LAK on r²SCAN geometries predicts that a Ga atom (bonded to 4 O; 3.80 Å from the defect) at an O vacancy (charge 0; the missing O was bonded to 2 Ga and 1 Zn; nearest metals Zn at 1.5 Å, Ga at 1.5 Å, Ga at 2.6 Å, In at 3.3 Å and In at 3.8 Å) in InGaZnO4 (amorphous, low density, 5.24 g/cm³) (remark: such values missed their lab check; a learned potential made the glass; includes a lasting rearrangement of the glass) has a ⁷¹Ga quadrupolar coupling constant C_Q of 18.4 MHz.